* aluminum substituting for gallium together with added fluorine near the amorphous HfO2/amorphous InGaZnO4 interface, 2.9 Å from interface 1 on the amorphous InGaZnO4 side: TASK (remark: one site in one model; a metastable level in HSE06; its depth differs with its charge; the same calculation in HSE06 missed its lab check) (0/-1) charge transition level above the VBM of amorphous InGaZnO4 0.35 eV
* nitrogen substituting for oxygen together with added fluorine near the amorphous Al2O3/amorphous InGaZnO4 interface, 6.5 Å from interface 1 on the amorphous InGaZnO4 side: HISS (remark: one site in one model; the glass itself may hold the carrier; includes a wider rearrangement of the stack; the same calculation in HSE06 missed its lab check) (+2/+1) charge transition level above the VBM of amorphous InGaZnO4 2.89 eV
* N_O point defect close to the interface of amorphous SiO2 on amorphous InGaZnO4, 6.3 Å from interface 2 on the amorphous InGaZnO4 side: HSE (remark: one site in one model; the glass itself may hold the carrier; includes a wider rearrangement of the stack; an unsure charge correction; this method missed its lab check) (+3/+2) charge transition level above the VBM of amorphous InGaZnO4 2.28 eV